[optB86b-vdW on r2SCAN geometries] hexagonal Re (space group P6_3/mmc), vacancy-mediated Fe diffusion, on Re's site, paired with a vacancy of Re: magnetic moment of Fe in the lowest-energy state = 0.8 μ_B